Within r2SCAN+rVV10, C24H38Si2 in P-1, #2 is found to have an elastic constant C45 of 1.2 GPa, an elastic constant C46 of 1.8 GPa and an elastic constant C56 of 1.2 GPa.
Within DFT-r2SCAN, Ca4Rh3C5 in C2/m, #12 is found to have a Bader partial charge averaged over Ca sites of 1.46 e, a Bader partial charge averaged over Rh sites of -0.46 e and a Bader partial charge averaged over C sites of -0.89 e.
HfZnGe2 in P4/nmm, #129 was studied in DFT-r2SCAN, where its heat of formation equals -0.35 eV per atom.
Within DFT-r2SCAN, ScZrCu in C2/m, #12 is found to have a Drude plasma frequency of 3.09 eV, a root-mean-square Fermi velocity of 2.96 ×10⁵ m/s, a ρ0 × λ of 16.7 ×10⁻¹⁶ Ω m², a minimum plasma frequency of 2.44 eV, a plasma frequency along the direction where it is highest of 3.42 eV and an electrical resistivity times electron mean free path (ρ·λ) for transport along the best axis of 14.4 ×10⁻¹⁶ Ω m².
Within DFT-r2SCAN, Ba3In2 in C2/c, #15 is found to have a Bader partial charge averaged over Ba sites of 1.03 e and a Bader partial charge averaged over In sites of -1.55 e.
CaScIn2 in P4/mmm, #123 was studied in DFT-r2SCAN (remark: metallic, and in good metals electrons carry most of the heat), where its Pugh's ratio B/G equals 1.44, its P-wave velocity VP equals 4.42 km/s, its vt equals 2.65 km/s, its average sound velocity equals 2.94 km/s, its Debye temperature equals 300 K and its minimum lattice thermal conductivity equals 0.64 W/(m K).
Ba2AlSb2 in Ibam, #72 was studied in r2SCAN+rVV10, where its elastic shear modulus equals 16.3 GPa, its Young's modulus (Y) equals 42.3 GPa, its ν equals 0.30, its theoretical density equals 5.01 g/cm3, its bulk modulus under hydrostatic loading equals 34.5 GPa and its universal elastic anisotropy (AU) equals 1.1.
Cr4MnGa in C2/m, #12 was studied in DFT-r2SCAN, where its resistivity–mean free path product along the worst axis equals 21.6 ×10⁻¹⁶ Ω m².